Simulation summary

LAK + Landauer transport gives C at the Σ = 9 (221)[1-10] symmetric tilt grain boundary in bcc Mo (interstitial dopant, areal concentration 3.36×10¹⁸ m⁻²) (remark: the same calculation in r2SCAN missed its lab check on pure metals' clean boundaries; may not be converged) a change in specific resistance relative to the clean grain boundary of 0.126 fΩ m², a specific resistance of 1.07 fΩ m², a mean electron reflection probability of 55.2 % and a conductance per area from the Landauer formula of 0.5155 ×10¹⁵ S/m².
r²SCAN + Landauer transport gives P at the (10-12)[1-210] symmetric tilt grain boundary in hcp Ru (substitutional at Ru site, 2.92 solute atoms/nm²) (remark: this method missed its lab check on pure metals' clean boundaries; may not be converged) a change in specific resistance relative to the clean grain boundary of 0.006 fΩ m², a specific resistance of 0.550 fΩ m², a mean electron reflection probability of 48.9 % and a conductance per area from the Landauer formula of 0.8887 ×10¹⁵ S/m².